## Ir (Fm-3m), Al on Ir's site at the coherent twin boundary on (111)
RPBE on r2SCAN geometries results
remark: not checked against measurements; the reference site may not be converged
segregation energy E_seg on the site near the fault with the lowest r2SCAN energy, which this method does not place lowest, negative when bound: -0.109 eV

## Ru (P63/mmc, hexagonal), Hf solute atom at an Ru lattice site, coherent TB on (10-11),
r²SCAN results
remark: not checked against measurements; the reference site may not be converged
ΔE_seg (smaller-volume site in the fault plane, negative = segregation favored): 0.268 eV
E_seg at the most stable site near the fault, negative for binding: -0.530 eV

## Au (Fm-3m, cubic), Be substituting for Au at an intrinsic stacking fault (ISF) on (111)
PBEsol on rescaled r2SCAN geometries (VASP) results
remark: not checked against measurements; a lower structure may be missing
E_seg at the site nearest the fault plane, negative for binding: 0.023 eV
E_seg at the most stable site near the fault, negative for binding: -0.013 eV

## IrAl (Pm-3m), Ti on Ir's site at the antiphase boundary on (110), with a shift of 1/2[1-11], after sliding sideways from the ideal structure
PBEsol on r2SCAN geometries results
remark: not checked against measurements; the reference site may not be converged; the guest's magnetic state differs between sites
E_seg at the site nearest the fault plane, negative for binding: -0.888 eV

## single Nb-for-Si substitution in the terminating Si plane of IrSi(011), unit cell with b < a < c
rev-vdW-DF2 results
remark: this method missed its lab check on pure metals; reference state: a whole plane shifted sideways, so it may depend on the slab's size
segregation energy relative to the equivalent site 4.5 Å below the surface (negative if this site is favored): 0.25 eV

## Nb (Im-3m), Se on Nb's site at the coherent twin boundary on (112), after sliding sideways from the ideal structure
r²SCAN results
remark: not checked against measurements; the reference site may not be converged
E_seg at the site nearest the fault plane, negative for binding: -0.183 eV
E_seg at the most stable site near the fault, negative for binding: -0.246 eV

## BP (F-43m), Sc on B's site at the coherent twin boundary on (111), a rotation twin, charge 0
HSE06 on r2SCAN geometries (VASP) results
remark: not checked against measurements; a lower structure may be missing
E_seg at the site nearest the fault plane, negative for binding: 0.074 eV
E_seg at the most stable site near the fault, negative for binding: -0.167 eV

## Os (P63/mmc, hexagonal), antimony on an osmium site at an I2-type (0001) stacking fault
r²SCAN results
remark: not checked against measurements; the reference site may not be converged
E_seg at the site nearest the fault plane, negative for binding: -1.024 eV

## Ti (P63/mmc, hexagonal), calcium on a titanium site at an I2-type (0001) stacking fault
r²SCAN results
remark: not checked against measurements; this method probably overstates the magnetism
E_seg at the site nearest the fault plane, negative for binding: -0.194 eV

## RuAl (Pm-3m, cubic), Ta_Ru at the (110) APB, 1/2[1-11] shift, after a sideways translation away from the ideal geometry
RPBE on r2SCAN geometries results
remark: not checked against measurements; the reference site may not be converged
E_seg at the site nearest the fault plane, negative for binding: -0.112 eV
segregation energy E_seg on the site near the fault with the lowest r2SCAN energy, which this method does not place lowest, negative when bound: -0.031 eV